Formula	Symmetry	Functional	Remark	Result
monolayer WSeS stacked on monolayer WSe$_{2}$	-	r2SCAN+rVV10	-	interlayer binding energy per unit area 17.6 meV/Å^2; vertical distance between the layers 3.47 Å; interface dipole energy 0.0477 eV
GaSe(0001) (P-6m2) on trigonal Er$_{2}$O$_{2}$Se(0001)	-	r2SCAN+rVV10	-	W$_{sep}$ 0.475 J m⁻²; shortest film–substrate distance 3.26 Å; interface dipole potential -0.463 eV
R-3m NaN3(01-12) on I-42d CuInSe2(103)	-	r2SCAN+rVV10 with HSE06 band edges	-	valence band discontinuity ΔE$_{v}$ (positive if higher in NaN$_{3}$) -2.00 eV; conduction band discontinuity ΔE$_{c}$ (positive if higher in NaN$_{3}$) 2.49 eV
film of orthorhombic BaPdS$_{2}$(010) on hexagonal BN(0001)	-	r2SCAN+rVV10 with HSE06 band edges	-	valence band discontinuity ΔE$_{v}$ (positive if higher in BaPdS$_{2}$) 2.70 eV; conduction band discontinuity ΔE$_{c}$ (positive if higher in BaPdS$_{2}$) -1.62 eV
Ta4GaAlC2	P-6m2	r2SCAN	-	epitaxial strain on ZnO(0001) at the optimal symmetry-conserving lattice match 4.8 %; smallest commensurate supercell area on ZnO(0001) with strain ≤ 2% 109 Å²; ε$_{misfit}$ for the best simple lattice match to ZnO(0001) without symmetry breaking 4.8 %; in-plane strain for the best simple epitaxial match to (0001)-oriented ZnO 4.8 %
hexagonal GaN(11-20) on cubic KF(100)	-	r2SCAN+rVV10	-	W$_{sep}$ 0.901 J m⁻²; shortest film–substrate distance 2.05 Å; interface dipole potential 3.27 eV
film of monoclinic HfSe$_{3}$(001) on orthorhombic BiGaO$_{3}$(001)	-	r2SCAN+rVV10 with HSE06 band edges	-	valence band discontinuity ΔE$_{v}$ (positive if higher in HfSe$_{3}$) 1.36 eV; conduction band discontinuity ΔE$_{c}$ (positive if higher in HfSe$_{3}$) -0.755 eV
hexagonal Zr(10-10) on tetragonal Ta$_{2}$Se(001)	-	r2SCAN+rVV10	-	W$_{sep}$ 1.91 J m⁻²; shortest film–substrate distance 2.69 Å; work function difference (Zr minus Ta$_{2}$Se) 0.144 eV
Cmmm Nb5B6(010) on Immm Nb3B4(001)	-	r2SCAN+rVV10	-	W$_{sep}$ 7.26 J m⁻²; shortest film–substrate distance 2.58 Å; work function difference (Nb$_{5}$B$_{6}$ minus Nb$_{3}$B$_{4}$) 0.00569 eV
In(101) on HfO2(−111) (baddeleyite structure)	-	r2SCAN+rVV10	this method failed a lab check: a work of adhesion's change between two substrates	W$_{sep}$ 0.580 J m⁻²; work of adhesion W$_{ad}$ (at most 2γ_metal) 0.584 J m⁻²; equilibrium contact angle 82.5 deg
film of Sr on GaAs(110)	-	r2SCAN	-	interface energy E$_{int}$ -2.38 J m⁻²
TiSrSi$_{2}$O$_{7}$	Cmcm, orthorhombic	r2SCAN	-	ρ 3.68 g/cm3; formation energy ΔE$_{cp}$ relative to the most competing phases 13 meV/atom; E$_{coh}$ 6.46 eV atom⁻¹
rhombohedral CaSnO$_{3}$(0001) on GaSe(0001) (P6$_{3}$/mmc)	-	r2SCAN+rVV10	-	W$_{sep}$ 0.313 J m⁻²; shortest film–substrate distance 3.14 Å; interface dipole potential -0.205 eV
I-42d ZnGeP2(101) on Fd-3m Ge(110)	-	r2SCAN+rVV10	-	W$_{sep}$ 1.49 J m⁻²; shortest film–substrate distance 2.30 Å; interface dipole potential -0.103 eV
monolayer arsenene on TiS2	-	r2SCAN+rVV10 with HSE06 band edges	this method failed a lab check: a barrier's change between two contacts, against spectra	Φ$_{Bn}$ 1.96 eV; Φ$_{Bp}$ 0.141 eV
cubic Co$_{2}$MnAl(110) on monoclinic ZrTe$_{3}$(001)	-	r2SCAN+rVV10	-	W$_{sep}$ 1.75 J m⁻²; shortest film–substrate distance 2.49 Å; work function difference (Co$_{2}$MnAl minus ZrTe$_{3}$) -0.153 eV
cubic Pt(111) on orthorhombic Cu$_{2}$SnTe$_{3}$(101)	-	r2SCAN+rVV10	-	W$_{sep}$ 2.22 J m⁻²; shortest film–substrate distance 2.57 Å; work function difference (Pt minus Cu$_{2}$SnTe$_{3}$) 1.39 eV
P-3m1 HfTe2(0001) on F-43m InSb(110)	-	r2SCAN+rVV10	-	shortest film–substrate distance 3.49 Å; interface dipole potential 0.140 eV
film of cubic AlP(100) on tetragonal Cu$_{2}$CdSnS$_{4}$(001)	-	r2SCAN+rVV10 with HSE06 band edges	-	valence band discontinuity ΔE$_{v}$ (positive if higher in AlP) 0.622 eV; conduction band discontinuity ΔE$_{c}$ (positive if higher in AlP) 1.82 eV
GaGeO3	P21/c	derived from HSE06 and from an estimate of the branch point (r2SCAN)	-	shifted BPE referenced to the bottom of the conduction band -1.936 eV
cubic VN(100) on cubic Lu$_{2}$O$_{3}$(110)	-	r2SCAN+rVV10	this method failed a lab check: work of separation	W$_{sep}$ 1.38 J m⁻²
P63/mmc Co(0001) on P-3m1 Ge2As2Te5(0001)	-	r2SCAN+rVV10 with HSE06 band edges	this method failed a lab check: a barrier's change between two metals on one substrate	Φ$_{Bn}$ 0.00533 eV; Φ$_{Bp}$ 0.446 eV
film of tetragonal Ba$_{4}$As$_{2}$O(001) on triclinic CaGe$_{2}$O$_{5}$(10-1)	-	r2SCAN+rVV10 with HSE06 band edges	-	valence band discontinuity ΔE$_{v}$ (positive if higher in Ba$_{4}$As$_{2}$O) 2.83 eV; conduction band discontinuity ΔE$_{c}$ (positive if higher in Ba$_{4}$As$_{2}$O) -0.706 eV
GaAs0.4375P0.5625/In0.25Al0.625Ga0.125As on In0.125Al0.875As(001)	-	HSE06 with spin–orbit coupling	-	conduction band discontinuity ΔE$_{c}$ (positive if higher in In$_{0.25}$Al$_{0.625}$Ga$_{0.125}$As) 0.126 eV; valence band discontinuity ΔE$_{v}$ (positive if higher in GaAs$_{0.4375}$P$_{0.5625}$) 0.195 eV; computed band gap E$_{g}$ of GaAs$_{0.4375}$P$_{0.5625}$ 1.52 eV; computed band gap E$_{g}$ of In$_{0.25}$Al$_{0.625}$Ga$_{0.125}$As 1.84 eV